Simulation summary

B3LYP-D4/C-PCM with 12 explicit outer waters run on [Zr(C2O4)(OH)(H2O)4]⁺ in aqueous solution, pentagonal bipyramidal, singlet, ligand bound by 2 carboxyl O; ligand, in any protonation state: oxalate finished: ⟨r(Zr–O_carboxyl)⟩ = 2.194 angstrom, Zr–O(H) bond length (avg.) = 1.965 angstrom, average Zr–OH₂ bond length = 2.236 angstrom, nHB donated to outer-shell waters = 9, no. of H-bonds accepted from outer H₂O = 3